4H-SiC in P63mc, #186, Si-site Ni, on the hexagonal site of Si, net spin 1 μB at charge +1 and 2 μB at charge 0 | HSE06 hybrid DFT (remark: from an extrapolated curve; such barriers missed their lab check, and real ones can be far lower) | classical capture barrier from the configuration-coordinate curves (hole capture at charge 0) 0.02 eV
Si, substitutional Ni, net spin 1 μB at charge -1 and 2 μB at charge -2 | r2SCAN meta-GGA (remark: the spin is unsure; one charge would lose its carrier to a band; such barriers missed their lab check, and real ones can be far lower) | classical capture barrier from the configuration-coordinate curves (electron capture at charge -1) 0.09 eV | Marcus capture barrier (electron capture at charge -1) 0.09 eV | Marcus capture barrier (hole capture at charge -2) 1.50 eV